Computed values

With hybrid DFT (HSE06), we obtain for K3OsO4(OH)2 (P21/m) a calculated band gap of 2.12 eV.
Calculations on CaH2Cl6 (C2/c) with hybrid DFT (HSE06) yield a calculated band gap of 4.68 eV.
With hybrid DFT (HSE06), we obtain for Ti5VN6 (C2/m) a calculated band gap of 0.00 eV.
Calculations on KTl2PO4 (Pmn21) with hybrid DFT (HSE06) yield a calculated band gap of 2.08 eV.
With hybrid DFT (HSE06), we obtain for YBi2O4Se (P4/mmm) a calculated band gap of 0.00 eV.
Calculations on Y4SbAs2P (P2/m) with r2SCAN+rVV10 yield a calculated band gap of 0.00 eV.
With DFT (r2SCAN), we obtain for Ti4PdZn5 (P4/mmm) a calculated band gap of 0.00 eV.
Calculations on BaCo2V2O8 (R-3) with hybrid DFT (HSE06) yield a calculated band gap of 3.57 eV.
Calculations on SmCuW2O8 (P-1) with DFT (r2SCAN) (remark: 4f levels left out) yield a calculated band gap of 1.43 eV.
With hybrid DFT (HSE06), we obtain for SrGa2NpBr8 (P2/m) a calculated band gap of 1.43 eV.
Calculations on K3Sr2US6 (C2/m) with hybrid DFT (HSE06) yield a calculated band gap of 2.84 eV.
With DFT (r2SCAN), we obtain for Mg6Ag10In (P-31m) a calculated band gap of 0.00 eV.
Calculations on C14H26MgO20S2 (P-1) with hybrid DFT (HSE06) yield a calculated band gap of 4.01 eV.
With hybrid DFT (HSE06), we obtain for InCrBr4 (Cccm) a calculated band gap of 0.00 eV.
With DFT (r2SCAN), we obtain for Co2NiIr2 (P-1) a calculated band gap of 0.00 eV.
With hybrid DFT (HSE06), we obtain for ZrS2 (R-3m) a calculated band gap of 1.59 eV. Measurements on ZrS2 (C6, P-3m1) find a band gap of 1.68 eV (indirect).
Calculations on UNp2O6 (Immm) with hybrid DFT (HSE06) yield a calculated band gap of 1.96 eV.
With hybrid DFT (HSE06), we obtain for CsRbNiH6 (P3m1) a calculated band gap of 4.21 eV.
Calculations on Ba7Au4O (C2/m) with DFT (r2SCAN) yield a calculated band gap of 0.00 eV.
Calculations on BaPd2PtGa4 (R-3m) with DFT (r2SCAN) yield a calculated band gap of 0.00 eV.
With hybrid DFT (HSE06), we obtain for Ba2CuAuO4 (P4/mmm) a calculated band gap of 0.00 eV.
Calculations on BaCa3Pd (Cm) with DFT (r2SCAN) yield a calculated band gap of 0.00 eV.
With DFT (r2SCAN), we obtain for AuRu(SO4)2 (P-1) a calculated band gap of 0.76 eV.
With DFT (r2SCAN), we obtain for SrAg2InGa (Imm2) a calculated band gap of 0.00 eV.
With hybrid DFT (HSE06), we obtain for CsMnPaSe3 (Cmcm) a calculated band gap of 0.00 eV.
With hybrid DFT (HSE06), we obtain for Hf2TiNi3PdAs4 (Pm) a calculated band gap of 0.00 eV.
Calculations on CaCr2O(PO4)2 (Pnma) with hybrid DFT (HSE06) yield a calculated band gap of 3.81 eV.
With r2SCAN+rVV10, we obtain for C11H10Cu2I2N2S (P-1) a calculated band gap of 1.75 eV.
Calculations on Rb2Ge4O7 (P-3m1) with hybrid DFT (HSE06) yield a calculated band gap of 4.45 eV.
Calculations on Y10Ge3Si3 (P-62m) with DFT (r2SCAN) yield a calculated band gap of 0.00 eV.
Calculations on NaMn(SeO4)2 (C2/m) with hybrid DFT (HSE06) yield a calculated band gap of 2.93 eV.
Calculations on Chevrel-phase YbMo6S8 with hybrid DFT (HSE06) yield a calculated band gap of 0.08 eV.